| crystal | symmetry | theory | remark | energy relative to the face-centred cubic (fcc) structure [meV per atom] |
|---|---|---|---|---|
| 2H-Au | - | HSE06 | doubtful: it includes the strain energy of another functional's geometry | 13.02 |
| Cu | Im-3m | MEAM (force field) | - | 81.35 |
| Pb | Im$\bar{3}$m | HSE12s | doubtful: it includes the strain energy of another functional's geometry | 61.21 |
| hcp Ca | P6$_3$/mmc | RPA@r2SCAN | - | 1.86 |
| Pt | I4/mmm | HSE06 | doubtful: it includes the strain energy of another functional's geometry | -20.64 |